First-principles data

We ran r²SCAN on Sc4SeS4 [#12] and found that its volume per atom is 20 Å3/atom.

We ran r²SCAN on Ba2SnSe3F2 [#62] and found that its K0 is 40 GPa.

When ZrNbC2 [#166] is calculated with r²SCAN, the K0 is 271 GPa.

When Li2SnTeO6 [#34] is calculated with r2SCAN+rVV10, the K0 is 114 GPa.

We ran r²SCAN on the CaRu2O6 (10-12) surface [#162] and found that its surface energy per unit area is 0.9 J m⁻².

When Rb2Cr3Te6 [C2/m] is calculated with r²SCAN, the ΔEf is -0.7 eV atom⁻¹.

We ran r²SCAN on Zr2Sb3 [#148] and found that its net spin moment is 0.0 μB/atom.

When CeBN [#63] is calculated with r²SCAN (remark: the magnetic order is undecided), the net spin moment is 0.0 μB/atom.

When the (110) surface of CsGaS3 [P21/c] is calculated with r²SCAN, the surface energy per unit area is 0.1 J m⁻².

When Be2Si2AsP3 [C2] is calculated with r²SCAN, the max. principal κL (300 K, BTE, r2SCAN) is 85.96 W/(m K).

When Zr5O2N [#15] is calculated with r²SCAN, the K0 is 183 GPa.

We ran r²SCAN on Y3Th2 [#166] and found that its hyperbolic bandwidth is 0.00 eV, its chroma C* is 2, its color coordinate L* is 87, its red–green coordinate a* is -2, its b* color value (+ yellow, − blue) is 0.0 and its minimum principal-axis plasma energy ħω_p,min is 3.63 eV.

We ran r²SCAN on Mg3(BO3)F3 [P63/m] and found that its density is 3.04 g/cm^3, its energy relative to competing phases is -22 meV/atom and its E_coh per atom is 5.59 eV atom⁻¹. As measured, it has a density of 2.96 g/cm³ (nocerine).

When ZnAlPS [R3m] is calculated with HSE06, on the structure from r2SCAN, of the electrons alone, at long wavelengths, the optical birefringence from the HSE06 hybrid functional is 0.004 and the HSE06 refractive index is 2.475.

We ran r2SCANh, of the electrons alone, at long wavelengths on Na7SbO6 [R3] and found that its linear birefringence is 0.012 and its optical refractive index is 1.666.

We ran r2SCAN+rVV10 on Ti3NbC4 [Cmmm] and found that its net spin moment is 0.0 μB/atom.

When In3PS3 [#31] is calculated with r²SCAN, the net spin moment is 0.0 μB/atom.

We ran r²SCAN on L21 Rh2CuSn and found that its electrical resistivity of a square nanowire 8 nm wide at 300 K (r2SCAN) is 26.8 uOhm cm.

When ordered In0.5Al0.5Sb [#115] is calculated with r²SCAN, the max. principal κL (300 K, BTE, r2SCAN) is 18.45 W/(m K).

We ran r²SCAN on Nb3Co [#223] and found that its ΔEf is 0.0 eV atom⁻¹.

We ran r²SCAN on SrCu3Si2 [#12] and found that its density is 5.55 g/cm^3, its energy relative to competing phases is 54 meV/atom, its E_coh per atom is 4.08 eV atom⁻¹ and its N(EF) is 0.40 per eV per atom.

When Cs2TiO3 [#63] is calculated with HSE06, the net spin moment is 0.0 μB/atom.

We ran evGW0 on Na5CuI4 [#139] and found that its calculated band-gap energy is 2.9 eV.

We ran Boltzmann equation in r2SCAN+rVV10 on In4SnSb2Se [#121] (remark: without scattering by electrons) and found that its κL,max/κL,min at 300 K (r2SCAN, BTE) is 1.16, its lowest directional κL at 300 K (r2SCAN, phonon BTE) is 5.17 W/(m K) and its κl,avg (300 K, phonon BTE, r2SCAN) is 5.74 W/(m K).